Calculated properties

Compound & Symmetry & Case & Functional & Result \\
\hline
ZrPbO4 & No. 109 & (110) slab, 4.9 Å film & HSE06 & computed minimum vertical band gap 2.770 eV \\
GaAlBi2 & I-42d & (110) surface, 9.0 Å film & HSE12 & computed band-gap energy 1.06 eV \\